A surface Ru atom (bonded to 9 Ru, and to O and C of the adsorbate; 1.2 Å below the adsorbate-free surface's top heavy atom; one of 2 alike) beside reacted W(CO)6 (split into C5O5W (on Ru) and CO (on Ru)) on Ru(0001), with a quarter layer of O in hcp hollows (2×2) (coverage 0.99 per nm²) was studied in PBEsol ΔSCF on r²SCAN+rVV10 geometries (remark: its lab check passed, but had no case like this; other products may be lower), where its core-level Ru 3d5/2 binding energy (from the Fermi level, calibrated to one measured line) equals 279.85 eV and its core-level Ru 3d5/2 binding-energy shift (relative to the substrate's own line) equals -0.14 eV.